Computed values

* LaO$_{3}$ (No. 63), (001) face, 4.2 Å thick film: hybrid DFT (HSE06) E$_{vac}$ − E$_{VBM}$ 5.78 eV
* RbSr$_{2}$BiO$_{5}$ (No. 71), (100) face, 4.2 Å thick film: hybrid DFT (HSE06) E$_{vac}$ − E$_{VBM}$ 5.16 eV
* Al$_{3}$BNP$_{3}$ (No. 8), (010) face, 7.0 Å thick film: DFT (PBEsol) E$_{vac}$ − E$_{VBM}$ 5.43 eV
* ordered In$_{0.2}$Al$_{0.8}$P (No. 82), (100) face, 4.4 Å thick film: rMS-RPBEl E$_{vac}$ − E$_{VBM}$ 5.65 eV